Compound, System, Theory, Remark, Al-O distance in the transition state (breaking bond) [Å], Magnitude of the transition state's imaginary frequency (rigid slab) [cm-1], Net Bader charge on the adsorbate in the transition state [e], Zero-point correction to the forward barrier [eV]
AlH(hfac)* → AlH* + hfac* on the Ru(0001) surface, hfac: hexafluoroacetylacetonate, rev-vdW-DF2, -, 2.92, 58, -0.38, -0.03
reaction Al(hfac)(CH3)2* → Al(CH3)2* + hfac* on Rh(111), hfac: hexafluoroacetylacetonate, rev-vdW-DF2, DFT didn't follow the whole path, 2.74, 102, -0.05, -0.02